First-principles data

rev-vdW-DF2 with HSE06 band edges gives Ce on Sc's site in ScAl7N8 (Cm) (an ordered alloy, with the pure elements as reservoirs) (remark: not checked against measurements) a ΔH_f (E_F = E_VBM + E_g/2) of 2.83 eV and a q minimizing the formation energy E_f(q) at E_F = E_g/2 above the VBM of 1 e.

ωB97X-D3(BJ) gives the product-side complex on the gas-phase ligand-exchange pathway from Co(CH2CHCH2)(CO)3 + SiH(CH3)3 to CoH(CO)3 + Si(CH2CHCH2)(CH3)3 (singlet) a Co–C separation for the bond that undergoes scission in the reaction of 2.07 Å, a cobalt-carbon bond order from Mayer analysis for the bond that the reaction breaks of 1.16, a Si–H separation for the bond that undergoes scission in the reaction of 4.70 Å, a silicon-hydrogen bond order from Mayer analysis for the bond that the reaction breaks of 0.00, a r(Co–H) for the bond made in the reaction of 1.47 Å and a Mayer bond index of the Co-H bond that the reaction creates of 0.75.